monoclinic As2PtSr (No. 10)
functional: r2SCAN
density of states within about 0.2 eV of the Fermi level: 0.100 states/eV per atom
shear modulus (Hill average): 30.86 GPa
Young's modulus (Hill average): 79.88 GPa
Poisson's ratio (Hill average): 0.294
longitudinal speed of sound in a polycrystal: 3.734 km/s
transverse speed of sound in a polycrystal: 2.016 km/s